{"formula": "Sn₂Cu₃Ag₃", "sg": "#25", "xc": "LDA", "formation energy from the elements [eV/atom]": 0.03}
{"formula": "NaSnFBr2", "sg": "P4/mmm", "xc": "LDA", "remark": "doubtful: it includes the strain energy of another functional's geometry", "formation energy from the elements [eV/atom]": -1.53}
{"formula": "Ge7SiC8", "sg": "P3m1", "xc": "rSCAN", "remark": "doubtful: it includes the strain energy of another functional's geometry", "formation energy from the elements [eV/atom]": 0.70}
{"formula": "IrMgP₂", "sg": "#160", "xc": "SevenNet-l3i5 (machine-learned potential)", "formation energy from the elements [eV/atom]": -0.20}
{"formula": "ordered In₀.₄Ga₀.₆P", "sg": "#160", "xc": "AM05", "remark": "doubtful: it includes the strain energy of another functional's geometry", "formation energy from the elements [eV/atom]": -0.30}
{"formula": "ordered CuS₀.₇₅Se₀.₂₅", "sg": "#156", "xc": "PET-OMAD-S (machine-learned potential)", "formation energy from the elements [eV/atom]": -0.19}
{"formula": "Na₃PS₂Se₂", "sg": "#4", "xc": "LAK", "remark": "doubtful: it includes the strain energy of another functional's geometry", "formation energy from the elements [eV/atom]": -1.00}
{"formula": "BaHfSbBi", "sg": "#160", "xc": "PBE", "formation energy from the elements [eV/atom]": -0.60}
{"formula": "CdMg₂", "sg": "#225", "xc": "PBEsol", "formation energy from the elements [eV/atom]": 0.04}
{"formula": "In₃Au₂Co", "sg": "#156", "xc": "PBEsol", "formation energy from the elements [eV/atom]": 0.16}
{"formula": "Sc2TaBiO8", "sg": "I-4", "xc": "vdW-DF2", "remark": "doubtful: it includes the strain energy of another functional's geometry", "formation energy from the elements [eV/atom]": -2.73}
{"formula": "Ag₃YB", "sg": "#221", "xc": "PBEsol", "formation energy from the elements [eV/atom]": 0.07}